Simulation summary

LAK on r²SCAN geometries predicts that an H atom (neighbours Ga at 1.62 Å (which has 3 O), Ga at 1.88 Å (4 O); nearest O at 2.54 and 2.65 Å) at an O vacancy holding one H (charge 0; as H on metal; the missing O was bonded to 3 Ga and 1 Zn; nearest metals Ga at 1.7 Å, Ga at 1.9 Å, Ga at 2.5 Å, Zn at 2.7 Å and Ga at 3.6 Å) in a-In–Ga–Zn–O with cation ratio In:Ga:Zn = 1:4:1 (remark: not checked against measurements; a learned potential made the glass; it may ionize in a larger cell; this form is never the stable one in HSE06) has an isotropic part of the ¹H hyperfine tensor of 8.5 MHz, a principal ¹H hyperfine coupling constant of least magnitude of 7.4 MHz, an intermediate-magnitude principal value of the ¹H hyperfine tensor of 7.5 MHz and a ¹H A-tensor principal value (largest by absolute value) of 10.5 MHz.
HSE06 on r²SCAN geometries gives an H atom (neighbours Zn at 1.69 Å (which has 4 O), In at 1.94 Å (5 O); nearest O at 2.39 and 2.48 Å) at an O vacancy with one H 3.0 Å away (charge 0; as H on metal; the missing O was bonded to 1 In, 1 Ga and 1 Zn; the metals nearest to the vacant site are Zn at 1.7 Å, In at 2.1 Å, Ga at 2.5 Å, Zn at 3.2 Å and Zn at 3.5 Å) in a-InGaZnO$_4$ (cooling rate 270 K/ps) (remark: not checked against measurements; a learned potential made the glass; this form is never the stable one in HSE06) an isotropic part of the ¹H hyperfine tensor of 6.8 MHz, a principal ¹H hyperfine coupling constant of least magnitude of 5.9 MHz, an intermediate-magnitude principal value of the ¹H hyperfine tensor of 6.0 MHz and a ¹H A-tensor principal value (largest by absolute value) of 8.6 MHz.